First-principles data

[r2SCAN+rVV10] C11H18CdO10 in P-1: electron mass in a direction 12° away from the perpendicular to the b–c plane = 1.7 mₑ, me* at 12° from b = 5.2 mₑ
[r²SCAN] Rb3Pa2H2O5 in I4/mmm: distance between the nearest protactinium and oxygen atoms = 2.20 Å, distance between the nearest protactinium and hydrogen atoms = 2.36 Å, distance between the nearest rubidium and hydrogen atoms = 2.98 Å, distance between the nearest rubidium and oxygen atoms = 3.03 Å
[r²SCAN] In₄Pd₂RhCa in R-3m: average Bader volume of Ca = 16.4 Å³, average Bader volume of Rh = 18.4 Å³, average Bader volume of Pd = 22.0 Å³, average Bader volume of In = 22.7 Å³
[r2SCAN+rVV10] MnIrSe4 in P2/m: atomic volume = 20 A^3/atom
[r²SCAN] Zr3Zn5 in Cmcm: density of electronic states at εF = 0.61 per eV per atom
[r²SCAN] Ti3IrAl2N in Fd-3m: Vzz(Ti) = 1.77 ×10²¹ V/m², titanium electric field gradient (EFG) asymmetry parameter = 0.57, magnitude of CQ(Ti) = 10.6 MHz, highest Ti NQR frequency = 2.19 MHz, Vzz(Al) = 0.57 ×10²¹ V/m², aluminum electric field gradient (EFG) asymmetry parameter = 0.00
[r2SCAN+rVV10 shifted to the HSE06 gap] C₈H₇N₃O₃S in P-1: refractive index extrapolated to infinite wavelength = 1.86, high-frequency relative permittivity = 3.45, refractive index at a wavelength of 589 nm = 1.94, long-wavelength birefringence = 0.519, birefringence at a wavelength of 589 nm = 0.622, V-number = 12
[r2SCAN+rVV10] C₁₂H₁₀Br₂ in C2/c: average Bader volume of C = 10.0 Å³, average Bader volume of H = 6.3 Å³, average Bader volume of Br = 33.3 Å³
[r²SCAN] PtNi₂Co in P4/mmm: atomic volume = 12 A^3/atom
[r2SCAN shifted to the HSE06 gap] antimony pentoxide in C2/c: calculated absorption onset energy minus bandgap = 0.22 eV, direct absorption edge (α = 10 μm⁻¹) = 4.07 eV, α_direct at λ = 589 nm = 0.00 per μm, photovoltaic efficiency limit of a 0.5 μm film from direct optical transitions = 11.0 %
[r²SCAN] TiNi2Rh in P4/mmm: N_3d(EF) of Ti in states/(eV·Ti atom) = 0.17, N_3d(EF) of Ni in states/(eV·Ni atom) = 0.55, N_4d(EF) of Rh in states/(eV·Rh atom) = 0.39
[r2SCAN+rVV10] InCa₃Sb₂N in Immm: bulk modulus B = 57 GPa
[r2SCAN+rVV10] magnesium indium telluride in I-4: stiffness coefficient c11 = 37.5 GPa, stiffness coefficient c12 = 20.5 GPa, stiffness coefficient c13 = 22.8 GPa, stiffness coefficient c33 = 41.3 GPa, stiffness coefficient c44 = 20.9 GPa, stiffness coefficient c66 = 20.0 GPa
[r2SCAN+rVV10] CaMn2Sb2 in P-3m1: magnitude of the spin contribution to the manganese magnetic moment in the presence of SOC = 4.22 μ_B
[r2SCAN+U] ZnNiVO₉P₂ in Pnma: electron density-of-states effective mass = 10 mₑ, Nc at 300 K = 8.3e+20 per cm³, ΔE to next CB (same spin) = 0.00 eV, hole effective mass mp* = 10 mₑ, hole density-of-states effective mass = 10 mₑ, effective density of states in the valence band at 300 K = 8.1e+20 per cm³
[r²SCAN] Ni₆CoTa₂ in C2/m: atomic volume = 12 A^3/atom